Computed values

compound & case & functional & remark & thermochemical threshold at 0 K [eV] \\
\hline
gas-phase dissociative ionization e⁻ + CrO2H(NMe2) → CrO2(NMe2)⁺ + H + 2 e⁻ & - & B2GP-PLYP-D3(BJ)//ωB97X-D3(BJ) & not checked against measurements; the double hybrid and the other functionals disagree & 14.31 \\
gas-phase electron–OsOCl₄ collision process yielding the OsOCl₃⁺ fragment ion, a neutral Cl atom and 2 free electrons & - & CCSD(T)//ωB97X-D3(BJ) & not checked against measurements; some of this molecule's thresholds have a large triples correction & 11.64 \\
gas-phase dissociative electron attachment e⁻ + Co(NH2)(iPr-amd) → Co(iPr-amd)⁻ + NH2 & iPr-amd: N,N'-diisopropylacetamidinato & PBE0-D3(BJ)//ωB97X-D3(BJ) & not checked against measurements; a ground state's spin is unsure & 3.15 \\
the gas-phase dissociative electron attachment e⁻ + W(CO)5(PMe3) → W(CO)4(PMe3)⁻ + CO & - & r²SCAN-D4//ωB97X-D3(BJ) & not checked against measurements & 0.38 \\
gas-phase dissociative ionization e⁻ + As(NEt2)2(OH) → As(NEt2)2 + OH⁺ + 2 e⁻ & - & ωB97M-V//ωB97X-D3(BJ) & not checked against measurements & 16.61 \\
the gas-phase dissociative ionization e⁻ + PCl2(NiPr2) → PCl2⁺ + NiPr2 + 2 e⁻ & - & PBE0-D3(BJ)//ωB97X-D3(BJ) & not checked against measurements & 11.65 \\
gas-phase dissociative electron attachment e⁻ + TaCl3(OiPr)2 → TaCl3(OiPr) + OiPr⁻ & - & ωB97M-V//ωB97X-D3(BJ) & not checked against measurements & 2.55 \\
gas-phase dissociative electron attachment e⁻ + PtMe2(PMe3) → PtMe(PMe3) + CH3⁻ & - & ωB97M-V//ωB97X-D3(BJ) & not checked against measurements & 2.26 \\
the gas-phase dissociative electron attachment e⁻ + NbCl5(PH3) → NbCl4(PH3)⁻ + Cl & - & CCSD(T)//ωB97X-D3(BJ) & not checked against measurements; a large triples correction & 0.39 \\
electron-impact ion-pair formation from gas-phase TaF₅(OH₂) giving TaF₄(OH₂)⁺ and F⁻ & - & CCSD(T)//ωB97X-D3(BJ) & not checked against measurements & 9.56 \\
the gas-phase dissociative electron attachment e⁻ + Cu(nacnac)(OH2) → Cu(OH2)⁻ (as loosely held pieces) + nacnac & nacnac: N,N'-dimethyl-2,4-pentanediiminato & B2GP-PLYP-D3(BJ)//ωB97X-D3(BJ) & not checked against measurements; spin-contaminated & 2.63 \\
gas-phase dissociative electron attachment e⁻ + Hf(NiPr2)(OMe)3 → Hf(NiPr2)(OMe)2 + OCH3⁻ & - & PBE0-D3(BJ)//ωB97X-D3(BJ) & not checked against measurements & 3.55 \\
gas-phase ion-pair formation e⁻ + MgCl(OtBu) → Mg(OtBu)⁺ (rearranged) + Cl⁻ + e⁻ & - & CCSD(T)//ωB97X-D3(BJ) & not checked against measurements & 8.35 \\
the gas-phase dissociative ionization e⁻ + Ta(SiH3)Cl4 → Ta(SiH3)Cl3⁺ + Cl + 2 e⁻ & - & CCSD(T)//ωB97X-D3(BJ) & not checked against measurements & 10.96 \\
gas-phase dissociative ionization e⁻ + GeMe3(O2CH) → GeMe3 + O2CH⁺ (rearranged) + 2 e⁻ & - & CCSD(T)//ωB97X-D3(BJ) & not checked against measurements & 12.17 \\
gas-phase ion-pair formation e⁻ + MnCp(C2H4)(CO)2 → Mn(C2H4)(CO)2⁺ + Cp⁻ + e⁻ & - & B2GP-PLYP-D3(BJ)//ωB97X-D3(BJ) & not checked against measurements; the double hybrid and the other functionals disagree & 9.66 \\
electron-impact dissociative attachment of GaCl₂(NiPr₂) gas forming GaCl(NiPr₂) and Cl⁻ & - & PBE0-D3(BJ)//ωB97X-D3(BJ) & not checked against measurements & 0.77 \\
PF₃⁻ formation from Cr(CO)₄(PF₃) by gas-phase DEA with loss of neutral Cr(CO)₄ & - & r²SCAN-D4//ωB97X-D3(BJ) & not checked against measurements & 1.82 \\
gas-phase dissociative ionization e⁻ + MgCpCl → MgCl + Cp⁺ + 2 e⁻ & - & B2GP-PLYP-D3(BJ)//ωB97X-D3(BJ) & not checked against measurements & 11.78 \\
gas-phase dissociative electron attachment e⁻ + Ni(EtCp)H → Ni(EtCp)⁻ + H & - & CCSD(T)//ωB97X-D3(BJ) & not checked against measurements; a ground state's spin is unsure & 2.13 \\
gas-phase dissociative ionization e⁻ + Pd(OH)(dmap) → Pd(OH)⁺ + dmap + 2 e⁻ & dmap: 1-dimethylamino-2-propoxo & B2GP-PLYP-D3(BJ)//ωB97X-D3(BJ) & not checked against measurements; the double hybrid and the other functionals disagree & 12.54 \\
gas-phase DEA to MoCl₅(py) forming MoCl₄(py)⁻ + Cl & py: pyridine & r²SCAN-D4//ωB97X-D3(BJ) & not checked against measurements & -0.33 \\
gas-phase dissociative electron attachment e⁻ + Ru(NMe2)2 → Ru(NMe2)⁻ + NMe2 & - & CCSD(T)//ωB97X-D3(BJ) & not checked against measurements & 2.29 \\
gas-phase dissociative electron attachment e⁻ + AuCl(PMe3) → AuCl⁻ + PMe3 & - & CCSD(T)//ωB97X-D3(BJ) & not checked against measurements & 0.98 \\
the gas-phase dissociative electron attachment e⁻ + TiF4(AsH3) → TiF4⁻ + AsH3 & - & CCSD(T)//ωB97X-D3(BJ) & not checked against measurements; some of this molecule's thresholds have a large triples correction & -1.52 \\
gas-phase dissociative ionization e⁻ + AsMe2(NEtMe) → AsMe(NEtMe) + CH3⁺ + 2 e⁻ & - & ωB97M-V//ωB97X-D3(BJ) & not checked against measurements & 12.35 \\
the gas-phase dissociative electron attachment e⁻ + LaCl3(py) → LaCl2(py)⁻ + Cl & py: pyridine & ωB97M-V//ωB97X-D3(BJ) & not checked against measurements & 3.17 \\
the gas-phase ion-pair formation e⁻ + Ti(NH2)3(NMe2) → Ti(NH2)3⁻ + NMe2⁺ (rearranged) + e⁻ & - & ωB97M-V//ωB97X-D3(BJ) & not checked against measurements; a ground state's spin is unsure; spin-contaminated & 8.94 \\
gas-phase dissociative ionization e⁻ + MgCp(iPr) → Mg(iPr)⁺ + Cp + 2 e⁻ & - & B2GP-PLYP-D3(BJ)//ωB97X-D3(BJ) & not checked against measurements & 9.83 \\
gas-phase dipolar dissociation AsH₂(NiPr₂) + e⁻ → AsH₂⁻ + NiPr₂⁺ (rearranged) + e⁻ & - & B2GP-PLYP-D3(BJ)//ωB97X-D3(BJ) & not checked against measurements & 5.65 \\
gas-phase dipolar dissociation InCl₂(NiPr₂) + e⁻ → InCl₂⁻ + NiPr₂⁺ (rearranged) + e⁻ & - & ωB97M-V//ωB97X-D3(BJ) & not checked against measurements & 3.74 \\
the gas-phase ion-pair formation e⁻ + NbF4(NEtMe) → NbF4⁻ + NEtMe⁺ (rearranged) + e⁻ & - & r²SCAN-D4//ωB97X-D3(BJ) & not checked against measurements & 7.11 \\